DFT results

[r2SCAN] BP (boron monophosphide) (F-43m, cubic), shear plane (111), shear direction [1-10], remaining stresses zero: separation of the boron–phosphorus neighbours most extended by the load when sheared to 0% strain = 1.964 angstrom, separation of the boron–phosphorus neighbours most extended by the load when sheared to 1.4% strain = 1.964 angstrom, separation of the boron–phosphorus neighbours most extended by the load when sheared to 3.5% strain = 1.965 angstrom, separation of the boron–phosphorus neighbours most extended by the load when sheared to 7% strain = 1.970 angstrom, separation of the boron–phosphorus neighbours most extended by the load when sheared to 10.5% strain = 1.977 angstrom, separation of the boron–phosphorus neighbours most extended by the load when sheared to 14% strain = 1.988 angstrom